Computed values

| crystal | space group | case | functional | remark | result |
|---|---|---|---|---|---|
| tetragonal hafnium(IV) silicate (HfSiO4) | I41/amd, #141 | F substituting for O complexed with a vacant O site, charge 0, spin 1/2, about Cs symmetry, nucleus: O with 1 Si at 1.63 Å and 2 Hf at 2.12 to 2.25 Å, 3.03 Å from the atom with the most spin, mean of 2 alike | HSE06 hybrid DFT | this charge is never the stable one; the sign means little, as η is near 1 | ¹⁷O quadrupole coupling constant -2.89 MHz; quadrupolar asymmetry parameter η_Q 0.99 |
| monoclinic zirconium(IV) oxide | P21/c, #14 | Nb substituting for Zr complexed with a H interstitial defect, charge -1, spin 1/2, about C1 symmetry, nucleus: O with 3 Zr at 2.15 to 2.20 Å, 1 H at 2.26 Å and 1 Nb at 2.26 Å, 2.26 Å from the atom with the most spin | PBEsol on HSE06 geometries | the sign means little, as η is near 1 | ¹⁷O quadrupole coupling constant 1.01 MHz |
| rutile TiO2 | P42/mnm | Ir on Ti's site, charge +2, spin 3/2, about D2h symmetry, nucleus: O with 3 Ti at 1.95 to 1.97 Å, 3.54 Å from the atom with the most spin, mean of 4 alike | r2SCAN on HSE06 geometries | - | ¹⁷O quadrupole coupling constant 1.45 MHz; local spin population from Voronoi analysis 0.012 electrons |
| rutile tin(IV) oxide | - | Tc substituting for Sn, charge 0, spin 3/2, about D2h symmetry, nucleus: O with 1 Tc at 2.03 Å and 2 Sn at 2.07 Å, 2.03 Å from the atom with the most spin, mean of 2 alike | r2SCAN on HSE06 geometries | - | ¹⁷O quadrupole coupling constant 6.14 MHz; local spin population from Voronoi analysis 0.076 electrons |
| alpha-Al2O3 | R-3c | Ir on Al's site, charge +2, spin 1, about C1 symmetry, nucleus: O with 3 Al at 1.91 to 2.12 Å and 1 Ir at 1.96 Å, 1.96 Å from the atom with the most spin | r2SCAN on HSE06 geometries | - | ¹⁷O quadrupole coupling constant -4.51 MHz; local spin population from Voronoi analysis 0.071 electrons |
| rutile GeO2 | P42/mnm | Si on Ge's site next to a vacancy of Ge, charge -2, spin 1, about C1 symmetry, nucleus: O with 2 Ge at 1.90 to 1.91 Å, with the most spin | r2SCAN on HSE06 geometries | the sign means little, as η is near 1 | ¹⁷O quadrupole coupling constant -11.7 MHz |
| monoclinic hafnium(IV) oxide | - | C substituting for O complexed with Ti substituting for Hf, charge -1, spin 1/2, on the O site with 4 Hf at a mean 2.20 Å, about C1 symmetry, nucleus: O with 3 Hf at 2.11 to 2.18 Å and 1 Ti at 2.31 Å, 2.55 Å from the atom with the most spin | r2SCAN on HSE06 geometries | this charge is never the stable one | ¹⁷O quadrupole coupling constant -1.21 MHz; local spin population from Voronoi analysis 0.064 electrons |
| ordered Hf0.5Zr0.5O2 | Pc, #7 | C substituting for O complexed with Y substituting for Zr, polar orthorhombic phase, Hf and Zr in alternate (001) planes, charge 0, spin 1/2, on the O site with 2 Hf and 1 Zr at a mean 2.11 Å, about C1 symmetry, nucleus: O with 1 C at 1.42 Å, 2 Hf at 2.10 to 2.88 Å and 1 Zr at 2.19 Å, 1.42 Å from the atom with the most spin | r2SCAN on HSE06 geometries | this charge is never the stable one | ¹⁷O quadrupole coupling constant -6.91 MHz; local spin population from Voronoi analysis 0.133 electrons |
| alpha-quartz silicon(IV) oxide | P3221, #154 | Hf substituting for Si complexed with Hf substituting for Si, charge -1, spin 1/2, about C1 symmetry, nucleus: O with 2 Hf at 1.93 to 1.97 Å, 1.97 Å from the atom with the most spin | DD-PBE0 on HSE06 geometries | the sign means little, as η is near 1 | ¹⁷O quadrupole coupling constant 1.25 MHz |
| hexagonal La2O3 | P-3m1 | Co on La's site, charge -2, spin 1, about C1 symmetry, nucleus: O with 1 Co at 2.29 Å and 5 La at 2.54 to 2.84 Å, 2.29 Å from the atom with the most spin | r2SCAN on HSE06 geometries | - | ¹⁷O quadrupole coupling constant -0.99 MHz; local spin population from Voronoi analysis 0.036 electrons |
| bixbyite diindium trioxide | Ia-3, #206 | Al substituting for In complexed with Zn substituting for In, charge 0, spin 1/2, on the In site with 6 O at a mean 2.18 Å and the In site with 6 O at a mean 2.19 Å, about C1 symmetry, nucleus: O with 1 Al at 1.91 Å and 2 In at 2.21 to 2.23 Å, 2.61 Å from the atom with the most spin | r2SCAN on HSE06 geometries | a lower, rearranged state exists | ¹⁷O quadrupole coupling constant -2.88 MHz; local spin population from Voronoi analysis 0.134 electrons |
| rock-salt magnesium monoxide | - | Al substituting for Mg complexed with B substituting for Mg, charge +1, spin 1/2, about Cs symmetry, nucleus: O with 1 B at 1.53 Å and 5 Mg at 2.09 to 2.39 Å, 1.53 Å from the atom with the most spin, mean of 2 alike | r2SCAN on HSE06 geometries | - | ¹⁷O quadrupole coupling constant -4.21 MHz; local spin population from Voronoi analysis 0.043 electrons |
| cubic yttrium sesquioxide | - | Ge substituting for Y complexed with a vacant O site, charge 0, spin 1/2, on the Y site with 6 O at a mean 2.28 Å, about C1 symmetry, nucleus: O with 4 Y at 2.21 to 2.35 Å, 3.86 Å from the atom with the most spin | DD-PBE0 on HSE06 geometries | this charge is never the stable one; the sign means little, as η is near 1 | ¹⁷O quadrupole coupling constant 0.80 MHz |
| 4H-SiC | P63mc | S on C's site next to interstitial O, 4H polytype, charge +1, spin 1/2, on the quasi-cubic site of C, about C1 symmetry, nucleus: O with 3 Si at 1.67 to 1.78 Å, part of the defect, 2.1 Å from the atom with the most spin | r2SCAN on HSE06 geometries | this charge is never the stable one | ¹⁷O quadrupole coupling constant 4.68 MHz; local spin population from Voronoi analysis 0.118 electrons |
| zircon-type ZrSiO4 | - | N substituting for O, charge +3, spin 1, about C1 symmetry, nucleus: O with 1 Si at 1.62 Å and 2 Zr at 2.16 to 2.27 Å, 2.53 Å from the atom with the most spin | r2SCAN on HSE06 geometries | this charge is never the stable one; a lower, rearranged state exists | ¹⁷O quadrupole coupling constant -2.41 MHz; local spin population from Voronoi analysis 0.057 electrons |
| monoclinic indium gallium zinc oxide (InGaZnO4) | P2/m, #10 | W substituting for Ga, Ga and Zn ordered in rows, charge +1, spin 1, about Cs symmetry, nucleus: O with 1 W at 2.03 Å and 3 In at 2.21 to 2.26 Å, 2.03 Å from the atom with the most spin | r2SCAN on HSE06 geometries | - | ¹⁷O quadrupole coupling constant -0.76 MHz; local spin population from Voronoi analysis 0.097 electrons |
| monoclinic gallium sesquioxide | - | Ca substituting for Ga complexed with Sn substituting for Ga, charge +1, spin 1/2, on the Ga site with 6 O at a mean 2.00 Å and the Ga site with 6 O at a mean 2.00 Å, about C1 symmetry, nucleus: O with 3 Ga at 1.86 to 1.95 Å, 2.76 Å from the atom with the most spin | r2SCAN on HSE06 geometries | - | ¹⁷O quadrupole coupling constant 6.12 MHz; local spin population from Voronoi analysis 0.061 electrons |